Simulation summary

RuCu3S4 in I-42m, neutral Cu_{Ru} center, 32-atom host supercell, chemical potentials taken from the elemental phases | DFT (LDA) (remark: doubtful: it includes the strain energy of another functional's geometry) | defect formation enthalpy ΔHf: 0.57 eV
BaInAs in Pnma | PET-OMat-S (machine-learned potential) | K0: 33 GPa
CaMg2Cu4, (100) film, about 8 Å thick (on the ordered crystal's own axes), with Au for the outermost Cu | DFT-PBEsol | work function φ: 4.24 eV
BaMgLa2O5 in Immm | DFT-HSE06 | lattice constant a: 3.879 Å | unit-cell parameter b: 6.036 Å | unit cell dimension c: 11.88 Å | density: 6.202 g/cc | average nearest-neighbor distance: 2.291 Å | average bond length from La to its 7 closest atoms: 2.479 Å
PdCu4In in F-43m | DFT-HSE06 | density of states within about 0.4 eV of the Fermi energy: 0.256 states/eV per atom
Ga2PAs, (0001) film, about 13 Å thick, with In for the outermost Ga | rMGGAC (remark: doubtful: the run may have ended in a false, metastable or unconverged electronic or spin state) | density of states within about 0.2 eV of the Fermi energy: 0.555 states/eV per atom
alpha-cristobalite GeO2 in P41212 | r2SCAN+rVV10 | computed widest DOS gap near the Fermi level EF: 4.105 eV | computed E_gap (HOMO-LUMO): 4.105 eV; vs experiment: GeO2 (rutile, P42/mnm): band gap = 4.68 eV
Nb4VGe3 in I4/mcm, (101) surface, 11.2 Å film | DFT-PBEsol | density of states within about 0.2 eV of the Fermi energy: 0.657 states/eV per atom
KAs2 in C2/m | r2SCAN+D3(BJ)-ATM | me*: 0.19 mₑ
In5AlAs3Sb3 in Amm2 | DFT-PBEsol | lattice constant a: 17.32 Å | unit-cell parameter b: 5.727 Å | unit cell dimension c: 5.909 Å
Li9BiSb2 (001) in Immm, 20.8 Å thick film | DFT-r2SCAN | computed band gap Eg: 1.05 eV
Sr2CoNbO6 in Fm-3m, neutral Sr-on-Nb antisite, 40-atom cell | DFT-HSE06 | computed widest DOS gap near the Fermi level EF: 1.482 eV | computed E_gap (HOMO-LUMO): 1.482 eV | net spin magnetisation per cell: 8.997 μ_B | maximum local spin moment: 2.352 μ_B
rubidium silver bismuth chloride in I4/m | SG4 (remark: doubtful: it includes the strain energy of another functional's geometry) | E_form: -1.26 eV per atom
InAl5P4Sb2 in P3m1, neutral Al_{Sb} center (next to 1 Al and 3 In), 48-atom host supercell, chemical potentials taken from the elemental phases | PET-OMAD-S (machine-learned potential) | defect formation enthalpy ΔHf: 0.66 eV
K2NaTiOF5 (100) in I4mm, 5.9 Å thick film | DFT-r2SCAN | computed band gap Eg: 4.86 eV
MgPtCu4 in F-43m | DFT-HSE06 | density of states within about 0.4 eV of the Fermi energy: 0.269 states/eV per atom